NbOClBr2 [C2], uniaxial [100] strain of -2.4%, laterally clamped by r²SCAN+D3(BJ) → average nearest-neighbor distance 2.193 Å, shortest Nb–neighbor distance in the first coordination shell 1.779 Å, longest Nb–neighbour distance in the first coordination sphere 1.779 Å
InGa2N3 [P3m1], lattice fixed to that of InAl2N3 by r²SCAN → average nearest-neighbor distance 1.936 Å, mean Ga-site bond distance (CN = 4) 1.945 Å
hexagonal Ga2S3, under biaxial strain of +1% in the (11-20) plane by PBEsol (remark: doubtful) → average nearest-neighbor distance 2.252 Å, shortest Ga–neighbor distance in the first coordination shell 2.206 Å, longest Ga–neighbour distance in the first coordination sphere 2.337 Å
Zr2PtS6 [P-3m1], +3% uniaxial strain along [1-100], other dimensions held by HSE06+D3 → average nearest-neighbor distance 2.498 Å, shortest Pt–neighbor distance in the first coordination shell 2.396 Å, longest Pt–neighbour distance in the first coordination sphere 2.417 Å
wurtzite InSb, [0001]–[1-100] shear strain: +1.5% by r²SCAN → average nearest-neighbor distance 2.833 Å, shortest Sb–neighbor distance in the first coordination shell 2.833 Å, longest Sb–neighbour distance in the first coordination sphere 2.846 Å
AlInAsBi [Pmm2], lattice fixed to that of AlInSbBi by r²SCAN → average nearest-neighbor distance 2.724 Å, mean As-site bond distance (CN = 4) 2.714 Å
rutile MoO2 [P4_2/mnm], [110]–[001] shear strain: +3.6% by r²SCAN → average nearest-neighbor distance 1.998 Å, shortest O–neighbor distance in the first coordination shell 1.997 Å, longest O–neighbour distance in the first coordination sphere 2.061 Å
Cu2Ga2STe3 [C2], under biaxial strain of +2% in the (001) plane, other dimensions fixed by HSE06 → average nearest-neighbor distance 2.469 Å, shortest Ga–neighbor distance in the first coordination shell 2.378 Å, longest Ga–neighbour distance in the first coordination sphere 2.664 Å
BaZn2GaGe [I-4m2], lattice fixed to that of BaAu2GaGe by PBEsol → average nearest-neighbor distance 2.804 Å, mean Zn-site bond distance (CN = 5) 2.656 Å
TiNb2Si2C5 [P3m1], lattice fixed to that of ZrNb2Si2C5 by r²SCAN → average nearest-neighbor distance 2.014 Å, mean Ti-site bond distance (CN = 4) 2.060 Å
PbO [Pnma], under biaxial strain of -3% in the (100) plane, other dimensions fixed by r²SCAN+rVV10 → average nearest-neighbor distance 2.222 Å, shortest Pb–neighbor distance in the first coordination shell 2.222 Å
RuRh3Pt4 [P4/mmm], on the lattice of RuRh3Al4 by r²SCAN → average nearest-neighbor distance 2.577 Å, Pt-site bond distance averaged over the first neighbor shell 2.688 Å